First-principles data

- ScIrH3 (Cmcm): DFT (r2SCAN) r2SCAN resistivity of a square wire of width 8 nm at 300 K 6.9 uOhm cm
- LuIr2 (Fd-3m): DFT (r2SCAN) computed VBM–CBM gap 0.00 eV; vs measured: band gap 0 eV (C15, a metal, no gap)
- monoclinic Li₂GaAlO₄ (Pc): G₀W₀@r²SCAN, before the exciton computed QP gap E_g (G₀W₀, no e–h interaction) 7.48 eV
- cubic potassium metaantimonate (Pm3̄m): r²SCAN+rVV10 ΔH_f -1.76 eV/atom
- langbeinite-type Rb₂Mg₂Cr₃O₁₂: hybrid DFT (HSE06) computed direct band gap 4.23 eV
- monoclinic Ca₂Fe₂N₃ (C2/m): DFT (r2SCAN) net spin moment 0.00 μ_B/atom
- tetragonal Nb₄FeBe (P4/mcc): DFT (r2SCAN) net spin moment 0.00 μ_B/atom
- rhombohedral K₂Ta₄O₁₁ (R3̄c): DFT (r2SCAN) atomic volume 12.4 A^3/atom
- CsK2AuO2 (Pnnm), temperature: 300: DFT (r2SCAN) mean free path above which phonons carry half of the heat at 300 K (Boltzmann transport, r²SCAN) 3.4 nm
- trigonal SmThN₂Cl (P3m1), temperature: 300: Boltzmann equation in PET-OMat, on a structure that the potential relaxed and DFT didn't average phonon thermal conductivity at 300 K from Boltzmann transport with an ML potential 6.53 W m⁻¹ K⁻¹, lattice thermal conductivity along the most conductive direction at 300 K from the Boltzmann transport equation with a machine-learned potential 9.02 W m⁻¹ K⁻¹, lattice contribution to the thermal conductivity at 300 K, minimized over direction (Boltzmann equation, ML interatomic potential) 1.55 W m⁻¹ K⁻¹, κ_L,max/κ_L,min at 300 K (MLIP, BTE) 5.81, isotopically pure mean κ_L at 300 K (MLIP, BTE) 6.64 W m⁻¹ K⁻¹, mean frequency-normalised phonon linewidth at 300 K from MLIP-based Boltzmann transport 1.5 %
- Cs2CaSnO4 (P2/c): DFT (r2SCAN) net spin moment 0.00 μ_B/atom
- triclinic Na₂Sr₂Ti₄VSi₂O₁₆(PO₄) (P1): DFT (r2SCAN) (remark: without LO-TO splitting) highest Γ-point phonon frequency 1031 cm-1